Within DFT-r2SCAN, trigonal MgGe3O6 in #149 (temperature: 300) is found to have a lattice thermal conductivity along the most conductive direction at 300 K (BTE, r2SCAN) of 35.28 W/mK, an average LTC at 300 K excluding isotope scattering, from r2SCAN Boltzmann transport calculations of 32.15 W/mK, a Γ_4ph/Γ_total of heat-carrying phonons at 300 K (r2SCAN, BTE) of 2.3 %, a phonon MFP at 50% of cumulative κ_L at 300 K from the Boltzmann transport equation with r2SCAN of 183.2 nm, a r2SCAN phonon thermal conductivity in the a direction at 300 K from Boltzmann transport theory of 35.28 W/mK and a lattice thermal conductivity along the b axis at 300 K (BTE, r2SCAN) of 35.28 W/mK.